First-principles data

| crystal | symmetry | case | functional | remark | result |
|---|---|---|---|---|---|
| clean NiSi(010) (Pnma setting, b the shortest axis) | - | surface Ni atom (bonded to 5 Si, and to Ga of the adsorbate; 0.1 Å below the adsorbate-free surface's top heavy atom) beside intact adsorbed GaMe3, areal coverage of 0.89 per square nanometer | r2SCAN on r2SCAN+rVV10 geometries | the thin slab distorts; the surface is metastable, as it has a lower form; at best metastable, as a reacted form is lower | ground-state Bader charge of Ni -0.39 e; Bader charge of Ni with the core hole (hole charge included) -0.02 e |
| amorphous InGaZnO4 (cooled at 3 K/ps) | - | In atom (bonded to 6 O; 3.87 Å from the defect) at an O vacancy holding two H (charge +2; as one H on metal and a hydroxyl; the missing O was bonded to 2 In and 1 Ga; nearest metals Ga at 1.9 Å, In at 2.0 Å, In at 2.3 Å, Ga at 3.3 Å and Zn at 3.6 Å) | r2SCAN meta-GGA | not checked against measurements; a learned potential made the glass; without the cell's charged background, about 0.2 eV higher per unit of positive charge; with the core hole its sign may differ | In 1s XPS binding energy shift (initial-state approximation) referenced to the mean of all In sites in the defect-free film 0.21 eV; initial-state contribution to the In 1s binding energy shift, referenced to the same atom with no defect present -0.04 eV |
| 4H-SiC | P6$_3$mc | O on the C site (O$_\text{C}$), 4H structure, neutral off-center O_C(h) at 1 × 10²⁰ cm⁻³ | r2SCAN + T-matrix and Boltzmann transport | this method missed its lab check; rough, as a distortion around the defect is nearly unstable | average inverse relaxation time for phonon-defect scattering at 2 THz (force-constant change ΔK only) 16 ns⁻¹; average inverse relaxation time for phonon-defect scattering at 3 THz (force-constant change ΔK only) 540 ns⁻¹; average inverse relaxation time for phonon-defect scattering at 4 THz (force-constant change ΔK only) 74 ns⁻¹; average inverse relaxation time for phonon-defect scattering at 6 THz (force-constant change ΔK only) 95 ns⁻¹; average inverse relaxation time for phonon-defect scattering at 8 THz (force-constant change ΔK only) 110 ns⁻¹; average inverse relaxation time for phonon-defect scattering at 12 THz (force-constant change ΔK only) 99 ns⁻¹ |
| a-In–Ga–Zn–O with cation ratio In:Ga:Zn = 1:3:6 | - | O atom (neighbours Zn at 1.91 Å (which has 3 O), Zn at 1.95 Å (4 O), Zn at 1.98 Å (4 O), Zn at 2.02 Å (4 O); H at 2.30 Å; 2.3 Å from the defect) at interstitial H (charge 0; as H on metal; nearest metals Zn at 1.8 Å, Zn at 1.8 Å, Ga at 2.4 Å, Ga at 2.7 Å and Zn at 3.0 Å) | HSE06 on r2SCAN geometries | a learned potential made the glass; the structure isn't a minimum in HSE06; this form is never the stable one in HSE06 | site-projected s spin magnetisation (PAW sphere) 0.006 electrons; p-orbital spin population in the atom's PAW sphere 0.154 electrons |
| amorphous In-Ga-Zn oxide (In:Ga:Zn = 3:1:1) | - | O atom (neighbours Ga at 1.81 Å (which has 4 O), In at 2.07 Å (5 O), In at 2.14 Å (6 O)), defect-free, quenched sample 2, 1 eV broadening, energy scale calibrated to ZnO's measured peak | r2SCAN with half a core hole | such values missed their lab check; a learned potential made the glass | oxygen K-edge XAS onset (0.25 Mb cross-section threshold) 532.06 eV; intensity-weighted mean energy of the O K-edge absorption (528–548 eV) 538.87 eV; 1st peak energy in O K-XANES (of 4 peaks) 534.0 eV; O K-edge XAS peak position (peak 2 of 4) 536.2 eV; E$_{peak}$ (O K-edge absorption, peak 3 of 4) 540.1 eV; position of the 4th of 4 absorption peaks at the O K edge 544.2 eV |
| splitting of Si(CH$_3$)(OH)$_2$–OH (a cluster mimicking low-k organosilica) at the Si–O bond by F⁻ in water | - | extra explicit waters: 3, etchant: 1 M, mechanism: associative | ωB97M-V/C-PCM//B3LYP-D4 | this method missed its lab check | Gibbs free energy of activation ΔG‡ at 25 °C for the greatest climb from the reactants or any previously reached minimum 75.1 kJ mol⁻¹; base-10 logarithm of the per-bond Eyring rate in s⁻¹ at 25 °C and an etchant concentration of 1 mol L⁻¹ -0.4 |
| tetragonal NbAl$_3$ | I4/mmm | Ru on the Nb site (Ru$_\text{Nb}$), TiAl3 prototype, Pearson symbol tI8 | DFT (PBEsol) | not checked against measurements | relative formation energy of Ru (most stable site = 0) under extreme Al-rich conditions, at which a native defect forms at no energy cost 0.00 eV; relative formation energy of Ru (most stable site = 0) under extreme Nb-rich conditions, at which a native defect forms at no energy cost 0.80 eV; defect formation energy relative to the lowest-energy Ru site, with chemical potentials halfway between their extremes 0.00 eV |
| interstitial Li inside the layer in free-standing monolayer 2H-WSe2 | - | - | HSE06 hybrid DFT | the same atoms are lower as another defect; the spin is unsure; such sites, shapes and spins missed their lab check | μ$_{spin}$, net, at charge 0 3 μB; μ$_{spin}$, net, at charge -1 2 μB |
| substitutional Cl at the O site in a-InGaZnO with In:Ga:Zn = 2:2:1 | - | E$_F$ = E$_C$, with ½Cl$_2$ and ½O$_2$ as reference states | DD-PBE0 | a learned potential made the glass; not checked against measurements; some of its traps are shallow in r2SCAN, and may ionise in a larger cell | standard deviation of the formation energy over sites, charge state -1 0.66 eV |
| orthorhombic Ni$_2$Si | Pnma | site-exchange disorder, direction-averaged, atomic motion neglected, long-range order 0.91, ordered limit 1, random limit 0 | PBEsol + Kubo-Greenwood | not checked against measurements | residual electrical resistivity 62.1 μΩ-cm |
| orthorhombic RhSi | Pnma | one O atom captured by the Si monovacancy | RPBE on rescaled r2SCAN geometries | not checked against measurements | log10 of the vacancy-to-host-atom ratio at which half of the oxygen is trapped at 100 °C -23.2; log10 of the vacancy-to-host-atom ratio at which half of the oxygen is trapped at 400 °C -13.1; log10 of the vacancy-to-host-atom ratio at which half of the oxygen is trapped at 800 °C -8.4 |
| monoclinic Bi$_2$Pd$_3$S$_2$ | C2/m | r²SCAN geometry, cell setting with c < b < a | HSE06 hybrid DFT | - | Fermi velocity averaged over the Fermi surface 7.78 ×10⁵ m/s |